Within DFT (r2SCAN), Pb<sub>3</sub>Sn<sub>2</sub>Se<sub>5</sub>S [C2/m, monoclinic] (remark: doubtful: the cell and its end members may not have kept one structure) is found to have a ΔH<sub>mix</sub> relative to Sn<sub>5</sub>Se<sub>5</sub>S (C2/m) and Pb<sub>5</sub>Se<sub>5</sub>S (C2/m) of -39.96 meV per atom.